Relaxed structures from a DFT study of these cases:
- a Zn vacancy with added H near the interface of amorphous Al2O3 on ZnO(11-20)
- a Zn vacancy near the interface of amorphous Al2O3 on ZnO(11-20)

They can include metastable forms and reference structures, such as a clean host or a free molecule. Learned potentials proposed many of the starting structures, and made any amorphous part.

A periodic cell (Al50O139Zn63, charge -2), relaxed in r2SCAN:
252
Lattice="11.2082 0 0 0 10.4233 0 0 0 24.4161" pbc="T T T"
Zn 7.52 2.731 0.271
O 3.936 7.191 0.52
O 9.669 1.755 0.6
Zn 3.823 5.194 0.63
O 7.556 10.087 0.578
Zn 9.545 10.223 0.591
O 7.532 4.653 0.691
O 3.78 2.114 0.848
Zn 1.864 2.657 0.804
O 1.864 4.656 0.766
O 9.464 7.311 0.841
Zn 1.989 7.952 0.779
Zn 7.628 7.968 0.824
O 1.98 9.857 0.769
Zn 3.726 0.108 0.938
Zn 9.291 5.282 0.946
O 6.73 2.118 2.168
Zn 1.02 0.009 2.333
Zn 6.726 0.16 2.299
Zn 10.345 2.552 2.265
O 4.728 4.682 2.285
Zn 6.634 5.241 2.263
Zn 4.823 7.839 2.274
O 4.877 9.826 2.308
O 10.374 9.796 2.33
O 1.035 1.996 2.387
Zn 4.89 2.72 2.398
O 10.402 4.55 2.361
O 1.122 7.213 2.423
O 6.679 7.237 2.351
Zn 10.476 7.843 2.44
Zn 1.026 5.263 2.487
Zn 3.894 0.006 3.943
O 3.909 1.989 3.917
O 9.473 1.981 3.918
Zn 7.614 2.644 3.858
O 7.58 4.617 3.905
O 3.907 7.229 3.9
O 2.022 9.825 3.932
O 7.606 9.814 3.874
Zn 9.469 0.003 3.963
Zn 2.036 2.596 3.988
O 2.025 4.573 3.994
Zn 9.45 5.193 4.005
Zn 3.872 5.258 3.971
O 9.479 7.171 3.986
Zn 7.613 7.833 3.982
Zn 2.046 7.858 4.036
O 6.718 1.961 5.482
Zn 10.442 2.569 5.545
O 4.821 4.561 5.53
O 4.83 9.782 5.498
O 10.434 9.766 5.541
Zn 6.687 10.399 5.549
O 1.104 1.964 5.58
Zn 4.849 2.584 5.561
O 10.432 4.545 5.563
Zn 1.088 5.17 5.64
Zn 6.683 5.2 5.561
O 1.087 7.146 5.589
O 6.696 7.174 5.58
Zn 4.833 7.819 5.584
Zn 10.43 7.787 5.611
Zn 1.088 10.415 5.565
O 3.914 1.924 7.131
Zn 7.672 2.535 7.125
O 7.651 4.512 7.117
O 3.913 7.109 7.149
O 2.042 9.7 7.102
O 7.662 9.738 7.099
O 9.546 1.922 7.162
Zn 2.053 2.548 7.248
O 2.026 4.526 7.221
Zn 3.902 5.148 7.2
Zn 9.515 5.122 7.227
O 9.495 7.099 7.186
Zn 2.061 7.727 7.219
Zn 7.628 7.776 7.228
Zn 3.906 10.361 7.201
Zn 9.495 10.371 7.194
O 4.939 9.646 8.591
O 6.775 1.871 8.73
Zn 4.903 2.503 8.745
Zn 1.032 10.184 8.699
O 1.149 1.764 8.778
Zn 10.544 2.481 8.794
O 4.876 4.516 8.753
O 10.475 4.462 8.801
Zn 6.718 5.128 8.752
O 6.741 7.09 8.839
O 1.132 7.163 8.847
Zn 10.453 7.685 8.806
Zn 4.836 7.772 8.835
O 10.369 9.654 8.786
Zn 6.691 10.303 8.789
Zn 1.14 5.142 8.902
Zn 7.715 2.462 10.332
O 7.691 4.441 10.302
O 7.722 9.632 10.322
Zn 2.336 1.448 10.366
O 9.577 1.786 10.377
O 4.006 2.251 10.378
Zn 3.87 4.949 10.414
O 3.951 7.028 10.4
O 9.557 7.01 10.413
Zn 2.17 7.838 10.438
O 1.848 9.783 10.404
O 1.988 4.704 10.519
Zn 9.566 5.019 10.469
Zn 7.684 7.669 10.453
Zn 9.58 10.216 10.517
Zn 10.622 2.354 11.909
O 1.239 1.687 12.032
O 6.831 1.801 12.018
Zn 4.921 2.449 12.024
Zn 6.816 5.05 11.974
Zn 4.862 7.737 11.989
O 4.974 9.652 11.986
Zn 6.787 10.176 11.976
O 10.528 4.311 12.075
O 4.939 4.503 12.101
Zn 10.473 7.569 12.056
Zn 1.172 5.133 12.19
O 6.75 7.027 12.21
O 10.437 9.552 12.21
Zn 1.12 10.102 12.217
O 1.216 7.211 12.266
O 8.017 4.107 13.133
O 9.232 6.491 13.213
O 8.008 9.264 13.222
O 3.694 1.592 13.313
O 2.632 9.425 13.274
O 9.335 1.511 13.409
Al 2.135 2.406 13.42
Al 7.781 2.415 13.405
O 2.486 4.165 13.392
O 3.772 6.771 13.407
Al 4.169 10.298 13.435
Al 9.671 4.798 13.626
Al 4.033 5.012 13.578
Al 7.843 7.542 13.557
Al 2.316 7.752 13.604
Al 9.566 9.929 13.889
O 0.227 5.497 14.345
O 0.686 2.795 14.367
O 11.104 0.221 14.604
O 5.392 10.034 14.615
Al 10.455 1.924 14.822
O 6.818 1.989 14.814
O 9.95 8.331 14.81
O 4.904 4.19 14.873
O 9.569 3.668 15.049
Al 11.14 7.037 15.118
O 1.366 8.082 15.124
Al 1.32 4.291 15.322
O 7.528 7.325 15.328
Al 6.767 0.254 15.379
O 8.541 10.353 15.529
O 2.759 5.562 15.7
Al 0.987 9.826 15.73
O 2.393 0.326 15.918
Al 6.16 3.212 15.932
O 2.46 3.052 16.085
Al 8.985 7.846 16.248
Al 3.793 4.161 16.298
O 6.859 4.859 16.251
O 4.989 7.703 16.345
Al 6.325 6.538 16.422
O 10.145 1.808 16.594
O 10.288 6.672 16.628
Al 9.952 3.565 16.769
Al 3.142 1.545 16.931
O 0.316 4.389 16.868
O 4.702 2.694 16.97
Al 3.43 6.754 16.965
O 6.367 0.07 17.09
Al 9.438 0.196 17.084
O 11.054 9.72 17.223
O 7.304 2.757 17.347
O 4.52 5.383 17.514
Al 5.021 9.162 17.6
O 1.715 6.798 17.743
O 8.682 8.78 17.693
Al 7.409 4.577 17.916
O 4.003 0.134 17.952
Al 0.157 5.908 17.961
O 7.178 6.556 18.026
O 9.178 4.432 18.149
Al 7.017 1.279 18.225
O 3.831 7.949 18.377
O 8.672 0.749 18.628
O 2.153 1.609 18.55
Al 7.566 8.07 18.872
Al 11.083 9.042 18.87
O 2.762 4.176 18.951
Al 1.312 3.071 19.141
Al 4.495 4.485 19.055
O 10.672 7.318 19.131
Al 2.336 7.657 19.142
Al 2.832 0.132 19.231
O 6.255 4.166 19.246
O 6.123 9.078 19.154
O 1.611 9.249 19.333
O 10.853 2.399 19.384
O 0.358 4.77 19.407
Al 9.953 3.963 19.742
O 6.284 1.479 19.927
Al 9.671 1.275 20.088
O 10.371 9.96 20.215
O 8.633 2.787 20.33
Al 5.711 10.254 20.43
Al 6.959 3.136 20.529
O 2.193 6.664 20.509
O 8.143 7.731 20.505
Al 9.793 6.962 20.641
Al 2.336 4.826 20.704
O 3.914 10.297 20.698
O 4.202 4.735 20.815
O 1.719 3.087 20.93
O 9.457 5.238 20.919
O 6.874 4.39 21.821
O 11.022 7.625 21.778
O 6.638 9.666 21.832
O 1.373 0.18 22.05
O 10.134 1.199 21.99
Al 10.869 9.957 21.968
Al 5.29 5.098 22.126
Al 7.098 7.803 22.114
Al 1.633 1.986 22.232
O 5.452 6.859 22.154
Al 1.6 7.118 22.155
O 1.843 5.305 22.4
Al 3.132 10.13 22.36
Al 8.634 4.955 22.517
O 2.924 8.292 22.558
O 3.292 1.6 22.733
O 8.463 6.802 22.799
O 8.777 3.318 23.133
Al 10.114 2.287 23.391
Al 4.575 7.944 23.416
O 10.151 9.237 23.438
O 0.668 2.775 23.532
O 4.626 4.194 23.523
O 6.119 1.598 23.617
O 10.298 5.34 23.605
Al 10.213 7.377 23.555
O 4.514 9.831 23.583
Al 6.355 10.186 23.597
Al 4.551 2.418 23.676
Al 0.841 5.126 23.797
O 6.387 8.27 23.808
O 0.864 7.021 23.929

A periodic cell (Al50O139Zn63, charge +2), relaxed in r2SCAN:
252
Lattice="11.2082 0 0 0 10.4233 0 0 0 24.4161" pbc="T T T"
Zn 7.516 2.656 0.275
O 3.929 7.163 0.524
O 9.632 1.744 0.588
Zn 3.811 5.162 0.609
O 7.543 10.053 0.613
Zn 9.534 10.204 0.581
Zn 1.847 2.62 0.788
O 7.555 4.548 0.794
O 1.853 4.622 0.76
O 9.452 7.273 0.845
Zn 1.975 7.911 0.753
Zn 7.621 7.934 0.819
Zn 3.732 0.081 0.919
O 3.766 2.086 0.859
Zn 9.299 5.245 0.921
O 1.99 9.804 0.853
O 6.689 2.079 2.223
Zn 10.316 2.533 2.249
Zn 4.802 7.811 2.249
Zn 6.705 0.128 2.312
O 4.708 4.663 2.296
Zn 6.608 5.221 2.284
O 4.852 9.8 2.345
O 1.007 1.974 2.387
Zn 4.853 2.695 2.404
O 10.387 4.529 2.376
O 1.106 7.195 2.431
O 6.661 7.208 2.365
Zn 10.458 7.823 2.425
O 10.351 9.781 2.352
Zn 0.999 10.414 2.361
Zn 1.014 5.242 2.453
Zn 9.428 0.002 3.949
O 9.442 1.977 3.926
Zn 7.584 2.636 3.867
O 7.558 4.611 3.936
Zn 3.837 5.262 3.943
O 3.89 7.24 3.925
O 7.562 9.805 3.939
Zn 3.879 10.421 3.925
O 3.878 1.981 3.97
Zn 1.997 2.59 3.966
O 1.999 4.569 3.997
Zn 9.437 5.181 3.986
O 9.46 7.162 3.996
Zn 7.599 7.821 3.973
Zn 2.021 7.863 4.014
O 2 9.833 4.005
O 6.674 1.983 5.526
Zn 10.389 2.583 5.538
O 4.789 4.623 5.548
Zn 6.684 0.009 5.582
O 1.059 1.964 5.585
Zn 4.83 2.656 5.554
O 10.405 4.561 5.582
Zn 1.053 5.205 5.599
Zn 6.67 5.217 5.563
O 1.075 7.183 5.609
O 6.681 7.194 5.61
Zn 4.823 7.805 5.565
Zn 10.4 7.786 5.6
O 4.81 9.791 5.586
O 10.341 9.768 5.584
Zn 0.973 10.415 5.572
Zn 3.655 0.109 6.896
O 7.624 4.539 7.14
O 9.472 1.921 7.157
O 3.888 1.973 7.176
Zn 1.993 2.626 7.184
Zn 7.617 2.564 7.152
O 2.022 4.585 7.194
Zn 3.879 5.223 7.192
Zn 9.488 5.166 7.222
O 9.474 7.147 7.214
O 3.918 7.237 7.233
Zn 2.012 7.767 7.234
Zn 7.615 7.779 7.237
O 1.965 9.75 7.171
O 7.533 9.76 7.237
Zn 9.434 10.371 7.235
O 4.869 4.566 8.723
O 1.094 1.905 8.766
O 6.715 1.869 8.78
Zn 10.426 2.514 8.773
Zn 4.876 2.553 8.785
O 10.419 4.487 8.805
Zn 1.071 5.135 8.847
Zn 6.721 5.15 8.775
O 1.089 7.1 8.818
Zn 10.449 7.759 8.817
O 10.392 9.729 8.816
Zn 1.06 10.354 8.831
O 6.731 7.138 8.891
Zn 4.825 7.579 8.921
Zn 6.812 10.353 8.961
O 5.091 9.483 9.726
Zn 2.08 2.499 10.342
O 7.672 4.475 10.32
O 9.536 1.817 10.385
O 3.981 2.457 10.447
Zn 7.682 2.502 10.383
O 3.859 6.861 10.426
O 9.579 7.054 10.424
Zn 2.105 7.701 10.417
O 1.832 9.571 10.351
O 1.928 4.513 10.452
Zn 3.891 4.812 10.465
Zn 9.551 5.065 10.495
Zn 7.723 7.711 10.505
O 7.781 9.67 10.47
Zn 9.631 10.247 10.589
O 5.114 9.419 11.133
Zn 10.554 2.377 11.941
O 1.22 1.77 11.977
O 6.79 1.791 12.047
Zn 6.828 5.065 12.024
Zn 4.846 7.552 11.97
Zn 4.89 2.443 12.143
O 10.535 4.34 12.072
Zn 10.493 7.613 12.084
Zn 1.268 10.194 12.069
Zn 6.727 10.203 12.149
O 4.962 4.53 12.158
Zn 1.148 5.15 12.189
O 6.746 7.067 12.232
O 1.245 7.172 12.248
O 10.544 9.592 12.234
O 8.053 4.101 13.115
O 2.793 9.417 13.149
O 9.236 6.503 13.19
O 8.057 9.276 13.239
O 2.497 4.209 13.281
O 9.355 1.518 13.41
O 3.618 1.665 13.42
Al 7.794 2.422 13.416
Al 2.078 2.497 13.388
O 3.807 6.788 13.433
Al 2.353 7.774 13.549
Al 9.694 4.822 13.65
Al 4.027 5.022 13.638
Al 7.872 7.556 13.574
Al 9.64 9.942 13.905
Al 3.78 0.075 14.145
O 5.499 10.096 14.188
O 0.667 2.858 14.355
O 0.242 5.519 14.358
O 11.189 0.275 14.612
O 6.824 1.976 14.801
Al 10.456 1.958 14.834
O 10.01 8.34 14.813
O 4.909 4.153 14.88
O 9.567 3.681 15.064
Al 0.003 7.06 15.149
O 1.438 8.129 15.077
Al 6.808 0.217 15.276
O 7.553 7.355 15.329
Al 1.301 4.3 15.375
O 8.588 10.37 15.507
O 2.675 0.25 15.633
O 2.775 5.516 15.663
Al 1.056 9.84 15.702
Al 6.187 3.209 15.928
O 2.457 2.998 16.062
O 6.875 4.868 16.239
Al 3.797 4.115 16.308
O 4.985 7.712 16.302
Al 9.028 7.829 16.253
Al 6.344 6.549 16.411
O 10.176 1.814 16.595
O 10.339 6.676 16.631
Al 9.945 3.563 16.796
Al 3.204 1.539 16.936
O 4.718 2.627 16.929
O 0.322 4.376 16.896
O 6.31 0.035 16.96
Al 3.455 6.72 16.959
Al 9.484 0.196 17.079
O 11.169 9.753 17.194
O 7.309 2.748 17.33
O 4.537 5.352 17.487
Al 5.037 9.108 17.629
O 1.75 6.79 17.715
O 8.774 8.801 17.684
O 3.947 0.057 17.881
Al 7.419 4.587 17.912
Al 0.185 5.904 17.988
O 7.207 6.602 17.997
Al 7 1.239 18.163
O 9.184 4.443 18.159
O 3.894 7.878 18.399
O 2.135 1.553 18.459
O 8.66 0.741 18.592
O 2.784 4.124 18.9
Al 7.622 8.102 18.864
Al 11.119 9.031 18.852
Al 1.32 3.031 19.107
Al 4.5 4.502 19.066
O 10.706 7.306 19.121
Al 2.374 7.63 19.142
O 6.176 9.13 19.117
Al 2.837 0.114 19.229
O 6.259 4.175 19.225
O 10.852 2.384 19.346
O 1.645 9.219 19.318
O 0.398 4.749 19.423
Al 9.971 3.95 19.744
O 6.283 1.472 19.876
Al 9.671 1.259 20.07
O 10.388 9.952 20.182
O 8.646 2.778 20.329
Al 5.738 10.261 20.437
Al 6.963 3.122 20.493
O 2.188 6.633 20.495
O 8.165 7.734 20.499
Al 9.812 6.96 20.628
Al 2.304 4.791 20.674
O 3.932 10.29 20.675
O 4.18 4.723 20.808
O 1.743 3.023 20.887
O 9.475 5.236 20.902
O 6.871 4.369 21.797
O 11.025 7.63 21.775
O 6.64 9.651 21.837
O 1.375 0.15 22.042
O 10.125 1.171 21.976
Al 10.867 9.923 21.954
Al 5.282 5.075 22.113
O 5.454 6.837 22.149
Al 1.599 7.086 22.142
Al 7.098 7.781 22.11
Al 1.634 1.956 22.219
Al 3.136 10.104 22.342
O 1.816 5.264 22.372
Al 8.626 4.938 22.47
O 2.922 8.265 22.554
O 3.29 1.569 22.741
O 8.453 6.771 22.801
O 8.758 3.309 23.128
Al 10.102 2.264 23.368
Al 4.571 7.913 23.408
O 10.148 9.216 23.445
O 0.657 2.758 23.515
O 4.635 4.17 23.524
Al 10.208 7.355 23.55
O 10.286 5.304 23.602
O 4.507 9.803 23.587
Al 6.352 10.154 23.608
O 6.117 1.565 23.653
Al 4.547 2.394 23.68
Al 0.83 5.069 23.774
O 6.384 8.246 23.812
O 0.855 6.976 23.924

A periodic cell (Al50O139Zn63, charge +2), relaxed in r2SCAN:
252
Lattice="11.2082 0 0 0 10.4233 0 0 0 24.4161" pbc="T T T"
Zn 7.516 2.676 0.266
O 3.918 7.166 0.517
O 9.62 1.742 0.584
Zn 3.801 5.165 0.606
O 7.53 10.054 0.628
Zn 9.52 10.206 0.588
O 3.751 2.087 0.847
Zn 1.832 2.622 0.783
O 1.841 4.626 0.757
O 7.538 4.572 0.761
O 9.442 7.283 0.85
Zn 1.968 7.913 0.768
Zn 7.61 7.94 0.832
O 1.971 9.81 0.836
Zn 3.716 0.083 0.928
Zn 9.286 5.257 0.926
O 6.677 2.079 2.214
Zn 6.682 0.127 2.324
Zn 10.294 2.528 2.251
O 4.699 4.654 2.284
Zn 6.598 5.207 2.275
Zn 4.787 7.809 2.251
O 4.832 9.796 2.347
O 0.985 1.97 2.374
Zn 4.838 2.686 2.398
O 10.366 4.525 2.377
O 1.083 7.185 2.425
O 6.646 7.198 2.364
Zn 10.442 7.822 2.44
O 10.332 9.779 2.357
Zn 0.98 10.41 2.35
Zn 0.995 5.233 2.455
O 3.848 1.964 3.936
O 9.415 1.963 3.921
Zn 7.557 2.622 3.874
O 7.537 4.598 3.934
Zn 3.827 5.231 3.939
O 3.869 7.207 3.901
O 7.55 9.789 3.937
Zn 1.976 2.574 3.959
O 1.981 4.553 3.991
Zn 9.412 5.172 3.988
O 9.435 7.154 4
Zn 2.005 7.835 4.016
Zn 7.573 7.804 3.981
O 1.969 9.803 3.976
Zn 3.846 10.405 3.954
Zn 9.416 10.412 3.964
O 6.648 1.943 5.516
Zn 10.368 2.565 5.533
O 4.771 4.547 5.523
O 1.022 1.939 5.56
Zn 4.78 2.566 5.561
O 10.381 4.542 5.58
Zn 1.037 5.17 5.602
Zn 6.63 5.187 5.559
O 1.04 7.149 5.594
O 6.649 7.166 5.606
Zn 4.785 7.799 5.555
Zn 10.382 7.775 5.605
O 4.77 9.769 5.555
O 10.35 9.758 5.586
Zn 1.012 10.39 5.578
Zn 6.637 10.384 5.583
O 3.839 1.888 7.148
Zn 7.585 2.537 7.143
O 7.603 4.514 7.129
O 3.85 7.12 7.145
O 9.448 1.909 7.152
Zn 1.98 2.53 7.169
O 1.982 4.504 7.19
Zn 9.461 5.143 7.215
Zn 3.843 5.152 7.159
O 9.455 7.125 7.216
Zn 1.993 7.753 7.21
Zn 7.591 7.764 7.23
O 1.946 9.73 7.17
O 7.568 9.738 7.203
Zn 3.832 10.325 7.224
Zn 9.427 10.359 7.225
Zn 4.828 2.489 8.729
O 4.849 4.5 8.686
O 4.834 9.607 8.666
O 6.684 1.85 8.76
O 1.032 1.868 8.767
Zn 10.375 2.493 8.779
O 10.393 4.47 8.812
Zn 1.051 5.119 8.82
Zn 6.676 5.134 8.751
O 1.067 7.088 8.816
Zn 4.794 7.71 8.807
Zn 10.428 7.743 8.817
Zn 1.001 10.306 8.795
O 6.697 7.106 8.867
O 10.291 9.713 8.872
Zn 6.589 10.298 8.862
Zn 2.048 2.502 10.296
O 7.643 4.442 10.3
O 3.916 6.87 10.337
O 9.457 1.783 10.39
O 3.934 2.41 10.402
Zn 7.597 2.463 10.368
O 1.93 4.517 10.436
Zn 3.894 4.818 10.395
O 9.509 7.067 10.424
Zn 2.157 7.713 10.369
O 1.771 9.565 10.36
Zn 9.504 5.069 10.471
Zn 7.639 7.711 10.479
O 7.423 9.673 10.547
Zn 9.345 10.218 10.566
Zn 10.479 2.408 11.909
Zn 0.98 10.281 11.875
O 1.161 1.795 11.958
Zn 6.823 5.038 11.992
Zn 4.858 7.449 11.951
O 4.17 9.309 12.045
O 6.738 1.769 12.079
Zn 4.85 2.408 12.068
O 10.524 4.362 12.058
O 4.96 4.483 12.107
Zn 10.48 7.597 12.053
Zn 1.153 5.141 12.164
O 6.741 7.036 12.243
O 1.26 7.193 12.213
O 10.403 9.583 12.195
Zn 6.554 10.172 12.339
O 8.055 4.107 13.107
O 3.119 9.316 13.127
O 9.252 6.517 13.216
O 2.492 4.182 13.272
O 8.023 9.264 13.274
O 9.331 1.531 13.41
O 3.591 1.649 13.391
Al 7.767 2.433 13.408
Al 2.047 2.48 13.371
O 3.807 6.679 13.424
Al 2.39 7.67 13.518
Al 9.694 4.83 13.645
Al 4.052 4.937 13.594
Al 7.863 7.542 13.584
Al 9.607 9.947 13.905
Al 3.875 0.145 14.217
O 0.278 5.539 14.339
O 5.572 10.178 14.284
O 0.662 2.865 14.361
O 11.196 0.288 14.558
O 6.865 2.017 14.842
Al 10.443 1.974 14.823
O 10.029 8.371 14.824
O 4.913 4.137 14.885
O 1.462 8.186 14.967
O 9.578 3.707 15.068
Al 0.019 7.083 15.116
O 7.572 7.355 15.345
Al 6.868 0.285 15.361
Al 1.313 4.307 15.373
O 8.623 10.397 15.526
O 2.682 0.247 15.595
O 2.766 5.52 15.699
Al 1.045 9.863 15.675
Al 6.199 3.233 15.957
O 2.468 2.994 16.057
Al 3.799 4.125 16.317
O 6.883 4.885 16.254
O 4.996 7.734 16.311
Al 9.05 7.834 16.259
Al 6.353 6.565 16.428
O 10.197 1.827 16.589
O 10.381 6.698 16.615
Al 9.965 3.579 16.797
Al 3.211 1.557 16.947
O 4.726 2.637 16.944
O 0.34 4.389 16.895
O 6.339 0.071 17.018
Al 3.472 6.727 16.976
Al 9.512 0.214 17.098
O 11.196 9.767 17.182
O 7.326 2.772 17.356
O 4.562 5.364 17.487
O 1.763 6.831 17.712
O 8.799 8.817 17.687
Al 5.052 9.116 17.654
O 3.935 0.051 17.856
Al 7.438 4.608 17.927
Al 0.207 5.92 17.983
O 7.224 6.624 18.007
Al 7.031 1.273 18.208
O 9.206 4.468 18.157
O 3.923 7.874 18.423
O 2.149 1.567 18.462
O 8.688 0.758 18.605
Al 11.138 9.037 18.848
O 2.801 4.139 18.892
Al 7.642 8.124 18.873
Al 1.334 3.05 19.108
Al 4.516 4.52 19.075
O 10.714 7.315 19.117
O 6.19 9.142 19.135
Al 2.849 0.125 19.23
O 6.275 4.195 19.24
Al 2.394 7.646 19.153
O 10.867 2.402 19.346
O 1.66 9.232 19.317
O 0.417 4.766 19.42
Al 9.988 3.97 19.747
O 6.301 1.49 19.904
Al 9.694 1.275 20.083
O 10.409 9.964 20.17
O 8.661 2.799 20.323
Al 6.981 3.147 20.516
O 2.189 6.644 20.495
O 8.18 7.754 20.504
Al 5.754 10.276 20.456
Al 9.822 6.977 20.631
Al 2.311 4.805 20.681
O 3.946 10.302 20.668
O 4.186 4.74 20.812
O 1.757 3.037 20.885
O 9.492 5.252 20.91
O 6.881 4.392 21.809
O 11.033 7.669 21.769
O 6.65 9.662 21.851
O 1.38 0.155 22.031
O 10.127 1.167 21.969
Al 10.874 9.913 21.951
Al 5.287 5.089 22.122
O 5.457 6.851 22.147
Al 1.601 7.103 22.144
Al 7.103 7.793 22.119
Al 1.637 1.962 22.213
Al 3.14 10.114 22.34
O 1.811 5.279 22.373
Al 8.642 4.952 22.486
O 2.928 8.277 22.543
O 3.295 1.575 22.727
O 8.463 6.79 22.799
O 8.765 3.311 23.122
Al 10.099 2.259 23.367
Al 4.57 7.922 23.41
O 10.143 9.229 23.449
O 0.654 2.748 23.508
O 4.63 4.175 23.52
O 10.282 5.321 23.605
Al 10.203 7.372 23.558
O 4.505 9.812 23.59
Al 6.347 10.162 23.62
O 6.116 1.573 23.651
Al 4.544 2.398 23.678
Al 0.825 5.095 23.777
O 6.38 8.252 23.817
O 0.852 6.995 23.918
